Q: What does DFT (r2SCAN) give for Ba2AgO3(OH) (space group Cm)?
A: The crystal density is 5.51 g/cm^3, the energy relative to competing phases is 82 meV/atom and the atomization energy per atom is 4.31 eV/atom.